Computed values

A neutral N vacancy (V_N) (next to 2 B) in AlB₂N₂P in Cm (36-atom cell, from the pure elements) was studied in MACE-MPA-0+D3(BJ) (machine-learned potential), where its formation energy equals 3.11 eV.